First-principles data

[isotropic Eliashberg theory in PBEsol] LiPtGa2 (Fm-3m): isotropic Migdal–Eliashberg critical temperature = 0.4 K
[isotropic Eliashberg theory in PBEsol] AuPbBi (I4mm, No. 107): isotropic Migdal–Eliashberg critical temperature = 4.1 K
[isotropic Eliashberg theory in PBEsol] LaBe2Si2 (I4/mmm): isotropic Migdal–Eliashberg critical temperature = 3.5 K
[isotropic Eliashberg theory in PBEsol] BaCuAs (P6_3/mmc, No. 194): isotropic Migdal–Eliashberg critical temperature = 0.0 K
[isotropic Eliashberg theory in PBEsol] NaBe2As2 (P-3m1, No. 164): isotropic Migdal–Eliashberg critical temperature = 1.4 K
[isotropic Eliashberg theory in r²SCAN] LiSn2As2 (R-3m, No. 166): isotropic Migdal–Eliashberg critical temperature = 2.7 K
[isotropic Eliashberg theory in PBEsol] KMg2Hg2 (I4/mmm, No. 139): isotropic Migdal–Eliashberg critical temperature = 0.3 K
[isotropic Eliashberg theory in PBEsol] CaIr3BeB (P-6m2, No. 187): isotropic Migdal–Eliashberg critical temperature = 0.2 K